clean (111) surface of copper, reaction AlEt3 → AlEt2* + Et* (AlEt3 = triethylaluminium) at a full inhibitor layer of aniline (bound by aniline → C6H6N* + ½ H2; 5.4 per nm²), less one molecule per cell,, 1.48 nm² cell, gas at 10 Pa by transition-state theory on rev-vdW-DF2//r2SCAN+rVV10 (remark: not checked against measurements; from a constrained structure, not a true saddle; the final products' energy is unknown; with estimated vibrations) -> log10 of the site-normalized net reaction rate in s⁻¹ at 150 °C, with competing channels neglected -35.0, log10 of the site-normalized net reaction rate in s⁻¹ at 250 °C, with competing channels neglected -28.7, log10 of the site-normalized net reaction rate in s⁻¹ at 350 °C, with competing channels neglected -24.3
disordered RuO2 on Ru(0001) with an OH density of 3.8 nm⁻² (ruthenium native-oxide model), tricarbonyl(trimethylenemethane)ruthenium adsorbed on a full inhibitor layer of pyridine (bound by pyridine → pyridine*; 1.9 per nm²), 1.57 nm² cell, gas at 10 Pa by transition-state theory on rev-vdW-DF2//r2SCAN+rVV10 (remark: not checked against measurements; its electronic state is in doubt; one patch of a glass that a learned potential made; the reference layer relaxed to a lower form; with estimated vibrations) -> log10 of the equilibrium fractional coverage by the intact molecule at 250 °C, ignoring reactions -5.7
a-Si3N4 (F: 4.3 nm⁻², NH: 4.3 nm⁻²), reaction N-H* + Ru(PhEt)(Et-chd) → N-Ru(Et-chd)(PhEt·H)* (Ru(PhEt)(Et-chd) = (1-ethyl-1,4-cyclohexadiene)(ethylbenzene)ruthenium), 1.16 nm² cell, gas at 10 Pa by transition-state theory on optB88-vdW//r2SCAN+rVV10 (remark: r2SCAN+rVV10 missed its lab check on sticking probabilities; a higher saddle may lie on the way; a lower path may exist; crowded by its periodic images; its edge-sharing tetrahedra may be unusually reactive; one patch of a glass that a learned potential made; the product can fall back, so it assumes a further step that takes 1 s; the slab has a lower form; with estimated vibrations) -> log10 of the site-normalized net reaction rate in s⁻¹ at 150 °C, with competing channels neglected -13.2, log10 of the site-normalized net reaction rate in s⁻¹ at 250 °C, with competing channels neglected -13.5, log10 of the site-normalized net reaction rate in s⁻¹ at 350 °C, with competing channels neglected -13.8, log10 of the site-normalized net reaction rate in s⁻¹ at 450 °C, with competing channels neglected -14.1
θ-TaN(0001) with a complete NH layer occupying the sites of the next N layer, reaction N-H* + Hf(NMe2)4 → N-Hf(NMe2)3* + HNMe2 (Hf(NMe2)4 = tetrakis(dimethylamido)hafnium), 0.89 nm² cell, gas at 10 Pa by transition-state theory on r2SCAN+rVV10 (remark: this method missed its lab check on sticking probabilities; a structure isn't fully relaxed; crowded by its periodic images; its electronic state is in doubt) -> log10 of the site-normalized net reaction rate in s⁻¹ at 150 °C, with competing channels neglected -3.0, log10 of the site-normalized net reaction rate in s⁻¹ at 250 °C, with competing channels neglected -3.8, log10 of the site-normalized net reaction rate in s⁻¹ at 350 °C, with competing channels neglected -4.3, log10 of the site-normalized net reaction rate in s⁻¹ at 450 °C, with competing channels neglected -4.7
amorphous SiO2 with 4.1 OH/nm², reaction O-H* + Mo(MeCp)(CO)2(NO) → O-Mo(CO)2(NO)* + MeCpH (Mo(MeCp)(CO)2(NO) = dicarbonyl(methylcyclopentadienyl)(nitrosyl)molybdenum) at a full inhibitor layer of acetic acid (bound by AcOH + OH* → C2H3O2* + H2O; 3.4 per nm²), less one molecule per cell,, 1.45 nm² cell, gas at 10 Pa by transition-state theory on ωB97M-V//r2SCAN+rVV10 (remark: not checked against measurements; a higher saddle may lie on the way; an unconfirmed saddle; one patch of a glass that a learned potential made; the slab has a lower form; with estimated vibrations) -> log10 of the site-normalized net reaction rate in s⁻¹ at 150 °C, with competing channels neglected -15.1, log10 of the site-normalized net reaction rate in s⁻¹ at 250 °C, with competing channels neglected -12.5, log10 of the site-normalized net reaction rate in s⁻¹ at 350 °C, with competing channels neglected -10.7
bare NiAl(110), reaction Hf(NMe2)4 → C8H23HfN4* + H* (by C-H scission; Hf(NMe2)4 = tetrakis(dimethylamido)hafnium) at a full inhibitor layer of butanethiol (bound by BuSH → C4H9S* + ½ H2; 6.5 per nm²), less one molecule per cell,, 0.92 nm² cell by rev-vdW-DF2//r2SCAN+rVV10 (remark: not checked against measurements; a lower path may exist; a surface atom is drawn up, over an unknown barrier; from a constrained structure, not a true saddle; the reference layer relaxed to a lower form) -> transition-state energy referenced to the reactants at infinite separation 3.94 eV, energy barrier with respect to the adsorbed state 4.68 eV, ΔETS, inhibited minus uninhibited surface, each at its best site 5.07 eV
Cu2O(100) with 5.6 bridging OH per nm² (a model of copper's native oxide), carrying the product of CoCp(CO)2 → C7H4CoO2* + H* (by C-H scission), H2 adsorbed, 1.43 nm² cell by transition-state theory on r2SCAN+rVV10 (remark: not checked against measurements; the precursor's own reaction is doubtful) -> log10 k_des (k_des in s⁻¹) for desorption of the intact molecule at 350 °C 13.1, log10 k_des (k_des in s⁻¹) for desorption of the intact molecule at 450 °C 13.1
clean (111) surface of platinum, reaction C2H5O* + H2O → EtOH + OH* at a full inhibitor layer of ethanol (bound by EtOH → C2H5O* + ½ H2; 4.2 per nm²), 1.67 nm² cell, gas at 10 Pa by transition-state theory on optB88-vdW//r2SCAN+rVV10 (remark: r2SCAN+rVV10 missed its lab check on layers' densities and losses; other bonds change too) -> Arrhenius activation energy of the surface reaction starting from the adsorbed state at 250 °C 1.31 eV, log10 of the rate constant from the adsorbed state in s⁻¹ at 250 °C 0.7, log10 of the reverse rate constant in s⁻¹ at 250 °C 4.6, Ea for desorption of the gaseous product (Arrhenius, 250 °C) 0.75 eV, decadic logarithm of the rate constant for release of the gaseous product from the surface in s⁻¹ at 250 °C 9.7, log10 of the reaction probability per surface collision at 250 °C -9.9
TiN(100) (clean surface), MoCl5 adsorbed on a full inhibitor layer of 1,2-ethanedithiol (bound by ethanedithiol → C2H5S2* + ½ H2; 3.4 per nm²), 1.78 nm² cell by optB88-vdW//r2SCAN+rVV10 (remark: not checked against measurements; it binds more strongly between the inhibitors; its electronic state is in doubt; the adsorbed precursor is ionized, so this holds only at about one per cell; the reference layer relaxed to a lower form) -> E_ads of the molecule (negative = bound) -1.74 eV
amorphous Al2O3 with 7.2 OH/nm², reaction [C6H5N]H* + MoO2(acac)2 → [C6H5N]MoO2(acac)* + Hacac (MoO2(acac)2 = bis(acetylacetonato)dioxomolybdenum) at a full inhibitor layer of aniline (bound by aniline + OH* → C6H6N* + H2O; 4.5 per nm²), 1.11 nm² cell, gas at 10 Pa by transition-state theory on rev-vdW-DF2//r2SCAN+rVV10 (remark: not checked against measurements; from a constrained structure, not a true saddle; one patch of a glass that a learned potential made; the slab has a lower form; with estimated vibrations) -> log10 of the reaction probability per surface collision at 250 °C -48.3
clean (111) surface of rhodium, reaction MoO2Cl2 → MoOCl2* + O* at a full inhibitor layer of (dimethylamino)trimethylsilane (bound by SiMe3(NMe2) → SiC5H14N* + ½ H2; 2.0 per nm²), 0.99 nm² cell by rev-vdW-DF2//r2SCAN+rVV10 (remark: not checked against measurements; its electronic state is in doubt; r2SCAN+rVV10's magnetism here may be an artefact; the inhibitors move aside, over an unknown barrier) -> transition-state energy referenced to the reactants at infinite separation -0.35 eV, energy barrier with respect to the adsorbed state 1.31 eV, ΔETS, inhibited minus uninhibited surface, each at its best site 0.73 eV, ΔEr for forming the adsorbed products from the non-interacting reactants -1.25 eV
amorphous HfO2 with 6.7 OH/nm², B2H6 adsorbed, 1.19 nm² cell by transition-state theory on ωB97M-V//r2SCAN+rVV10 (remark: not checked against measurements; one patch of a glass that a learned potential made) -> Arrhenius E_des for intact molecular desorption at 250 °C 0.52 eV, log10 k_des (k_des in s⁻¹) for desorption of the intact molecule at 150 °C 9.0, log10 k_des (k_des in s⁻¹) for desorption of the intact molecule at 250 °C 10.2, log10 k_des (k_des in s⁻¹) for desorption of the intact molecule at 350 °C 11.0, log10 k_des (k_des in s⁻¹) for desorption of the intact molecule at 450 °C 11.6